Computed values

| compound | symmetry | system | theory | remark | smallest-magnitude principal component of the carbon-13 HFC tensor [MHz] | principal ¹³C hyperfine coupling constant of intermediate magnitude [MHz] | largest-magnitude principal value of the ¹³C hyperfine tensor [MHz] | core polarisation term of the ¹³C isotropic HFCC [MHz] |
|---|---|---|---|---|---|---|---|---|
| 4H-SiC | P6_3mc | carbon monovacancy complexed with a germanium dopant on a silicon site, 4H polytype, charge +1, spin 1/2, on the hexagonal site of Si and the quasi-cubic site of C, about Cs symmetry, nucleus: C with 4 Si at 1.85 to 1.89 Å, 1.85 Å from the atom with the most spin, mean of 2 alike | DFT-HSE06 | - | 12.4 | 12.5 | 21.5 | -2.63 |
| diamond (C) | - | vacancy complexed with a substitutional oxygen atom, charge -2, spin 1, about Cs symmetry, nucleus: C with 4 C at 1.54 to 1.55 Å, 5.14 Å from the atom with the most spin, mean of 2 alike | DFT-HSE06 | - | 12.0 | 12.1 | 17.3 | -1.55 |
| Si | - | oxygen in an interstitial position complexed with carbon in an interstitial position, charge +1, spin 1/2, about Cs symmetry, nucleus: C with 3 Si at 1.79 to 1.82 Å, part of the defect and with the most spin | DFT-HSE06 | sensitive to the k-mesh; rough, as it's sensitive to the k-mesh | 1.93 | 2.76 | 145 | -56.1 |